4H-SiC, F at the C position complexed with a Si vacancy, at the h site of Si and the k site of C, spin moment 1 μB in charge state +2 and 2 μB in charge state +1 / DD-r2SCAN (remark: may be a broken-symmetry spin state; such values missed their lab check) / 0 K emission peak width (FWHM) for capture of a CBM electron by the +2 charge state 0.34 eV / spectral width of the emission at T = 0 K (h⁺ capture, initial q = +1) 0.34 eV